Simulation summary

We ran r²SCAN+rVV10 on AlN(101̄0) with OH singly capping each uppermost Al and H singly capping each uppermost N, 1.1 OH per nm² of which are substituted by Br (surface unit cell of 0.93 nm²) (remark: from a provisional projection; the starting surface has a lower form) and found that its arithmetic mean of the Br-Al ICOHP over added Br atoms bonded to 1 Al is -6.35 eV and its mean Br-Al bond order (ICOBI) for added Br bonded to 1 Al is 0.82.